Simulation summary

| Formula | Symmetry | Case | Theory | Remark | Equilibrium activation energy of diffusion by Al vacancies, from its most stable site (Pt-rich) [eV] | Equilibrium activation energy of diffusion by Al vacancies, from its most stable site (Al-rich) [eV] |
|---|---|---|---|---|---|---|
| cubic PtAl₂ (platinum dialuminide) | Fm3̄m, no. 225 | V solute, Δμ_i ≤ 0 and vacancy E_f ≥ 0 as the only bounds on the rich limits, no limits from other compounds | RPBE on r2SCAN geometries | the same calculation in r2SCAN missed its lab check | 1.73 | 3.05 |